Computed values

Crystal, Symmetry, System, Theory, Remark, Result
N replacing O near the interface of an amorphous HfO2 layer on amorphous SiO2, -, "a-HfO2 side, 1.3 Å from interface 1, site with 3 Hf nearest neighbors", DFT-r2SCAN, one site in one model; a metastable level in HSE06; includes a wider rearrangement of the stack; an unsure charge correction; the same calculation in HSE06 missed its lab check, transition level above valence band of amorphous HfO2 (+3/+2) 0.55 eV
"fluorinated (111) surface of cubic bixbyite In2O3, 3.4 F atoms/nm²", -, "ligand transfer F* + Al(CH3)3 → CH3* + AlF(CH3)2, which hands CH3 to a top In atom (originally bonded to 3 O and 3 F; already with 2 CH3 in place of as many F; already 2.7 Å from its original site), lateral cell area of 1.78 nm²", r²SCAN+rVV10, -, Bader charge of the reacting In atom at the transition state 1.36 e; Bader charge of the reacting F atom at the transition state -0.81 e; Bader charge of the reacting Al atom at the transition state 2.41 e; Bader charge of the reacting C atom at the transition state -0.44 e
β-phase ZrF4(-111), -, "ligand transfer F* + SiCl2(CH3)2 → Cl* + SiFCl(CH3)2, which hands Cl to a top Zr atom (originally bonded to 6 F), lateral cell area of 1.80 nm²", r²SCAN+rVV10, this method missed its lab check on barriers; the barrier may be largely the molecule's release from another site, "activation barrier (from the adsorbed state) 1.01 eV; transition-state energy (relative to the separated reactants) 0.31 eV; reverse barrier (from the adsorbed products) 1.04 eV; overall barrier (largest rise from any state to a later one, desorption included) 1.01 eV"
GaSb, F-43m, "B on Ga's site at the Sb core of the 90° Shockley partial, Burgers vector 1/6⟨112⟩, line along ⟨110⟩, glide plane (111), core structure: glide set, with the double-period reconstruction, one defect per 17.3 Å of line", HSE06 on r²SCAN geometries, the same calculation in r2SCAN missed its lab check in Si; an electronic state is unsure, "binding energy to the dislocation (positive if they attract, Fermi level 0.1 eV above the valence band) 0.37 eV; binding energy to the dislocation (positive if they attract, Fermi level 0.58 eV above the valence band) 0.63 eV"
solid Hf(C12H28N2Si2)2 (C12H28N2Si2 has SMILES C[Si](C)(C)[N-]C1CCCCC1[N-][Si](C)(C)C), -, "molecular crystal, space group P31, 3 formula units per primitive cell, hypothetical packing copied from the Zr analogue", rev-vdW-DF2, -, mean Hf-N bond length 2.050 Å; shortest intermolecular H-H contact 2.07 Å; shortest intermolecular C-H contact 2.86 Å; shortest intermolecular C-C contact 3.64 Å
"monolayer of Al2Se2Te adopting the α-In2Se3 structure, layer sequence Te–Al–Se–Al–Se from top to bottom", -, "reference: polar form with bottom tetrahedral metal, AbCaB configuration with both cations octahedral and the middle anion centred, at the polar form's lattice constant", DFT-PBEsol, "not checked against measurements; the gap closes away from the polar form, so it's sensitive to the k-mesh", energy relative to the polar form 264.99 meV per 5-atom cell
H3O⁺-mediated Si–N hydrolysis in the SiN_x cluster model Si(OH)3-NHSiH3 in aqueous acid, -, "with 6 extra explicit water molecules and 1 M etchant, via an associative route", ωB97M-V/SMD//B3LYP-D4, this method missed its lab check; ωB97M-V's Si-N barriers are far below those from measured etch rates, gas-phase electronic part of the Gibbs energy barrier at 25 °C -116.9 kJ/mol; continuum solvation part of the Gibbs energy barrier at 25 °C 73.9 kJ/mol; zero-point part of the Gibbs energy barrier at 25 °C 18.2 kJ/mol; thermal enthalpy part of the Gibbs energy barrier at 25 °C -3.5 kJ/mol; entropic (-TΔS) part of the Gibbs energy barrier at 25 °C 62.7 kJ/mol
bare Ge(100) showing the p(2×2) buckled-dimer structure, -, "reaction SiH3(NiPr2) → SiH3* + NiPr2* (dissociative adsorption), 1.28 nm² slab cell", r²SCAN+rVV10, -, zero-point correction to the activation barrier (from the adsorbed state) -0.02 eV; zero-point correction to the transition-state energy (relative to the separated reactants) -0.02 eV; zero-point correction to the adsorption energy before reaction 0.00 eV; zero-point correction to the reaction energy (from the separated reactants to the product) -0.04 eV
cubic silicon carbide, F-43m, "O_C substitutional defect at a 90° Shockley partial with C core, Burgers vector 1/6⟨112⟩, line along ⟨110⟩, glide plane (111), core structure: glide set, with the double-period reconstruction, one defect per 12.3 Å of line", DFT-r2SCAN, -, "distance from O to its nearest atom (at the core, charge 0) 1.73 Å; Löwdin charge of O (at the core, charge 0) -0.73 e; distance of its best site from the core's centre (charge 0) 0.3 Å; excess Voronoi volume of its best site in the clean core (charge 0) -5.6 %"
the gas-phase dissociation Sc(NHMe)3 → Sc(NHMe)2 + NHMe, -, -, PBE0-D3(BJ)//ωB97X-D3(BJ), not checked against measurements, bond dissociation energy at 0 K 3.84 eV
hexagonal gallium nitride, P6_3mc, "(10-10) cleavage through a layer of substitutional Y on Ga sites, wurtzite phase, Y areal density 1.51 nm⁻² (1 per 4 in-plane primitive cells), neutral supercell, cleavage plane between atomic layers separated by 1.84 Å, mixed Ga/N termination on each side, Y in the uncleaved crystal", DFT-r2SCAN, -, Bader charge of Y 2.00 e; shortest Y-N distance 2.183 Å; expansion normal to the sheet 0.11 Å
"Mn on an interfacial Si site (coincidence interface, Si-terminated CoSi2(111) / N-terminated WC-type TaN(0001))", -, "areal solute density 1/0.86 nm⁻², commensurate 7:12 surface cells, θ = 10.9°, ε(TaN) = -2.2%, -2.2%", DFT-r2SCAN, "not checked against measurements; an idealized interface, with no sites tried inside the TaN; a lower structure may exist; the clean interface may be only metastable", segregation energy from a substitutional site in bulk CoSi2 (negative if bound) (most stable site) -0.85 eV
Cl occupying the oxygen site in a-InGaZnO4, -, -, HISS, "a learned potential made the glass; not checked against measurements; some of its traps are shallow in r2SCAN, and may ionise in a larger cell", standard deviation over sites of the transition level (+1/-1) 0.49 eV
the gas-phase abstraction W(CH3)6 + CH3 → W(CH2)(CH3)5 + CH4, -, -, PW6B95-D3(BJ)//ωB97X-D3(BJ), the same calculation in ωB97M-V missed its lab check on activation energies, "activation enthalpy at 298 K (from separated reactants, doublet path) 20.1 kJ/mol"
clean Si0.5Ge0.5(100)-p(2×2) with asymmetric dimers after uptake of 19.6 O/nm², -, "removal of one surface atom as SiO(g), lateral cell area of 1.23 nm²", HSE06//r²SCAN+rVV10, "not checked against measurements; a rebuilt layer, which a real surface needn't reach; an upper bound; one random arrangement of the alloy", "removal energy (at the easiest site found, with any ligands taken from the surface) 4.59 eV"
orthorhombic phosphorus, Cmce, "black-P-type (axes a < c < b), uniaxial tensile stress along [100]", r²SCAN+rVV10, -, gap between the layers (at 0% tensile strain) 3.223 Å; gap between the layers (at 1% tensile strain) 3.214 Å; gap between the layers (at 2.5% tensile strain) 3.195 Å; gap between the layers (at 5% tensile strain) 3.156 Å; gap between the layers (at 7.5% tensile strain) 3.105 Å; gap between the layers (at 10% tensile strain) 3.050 Å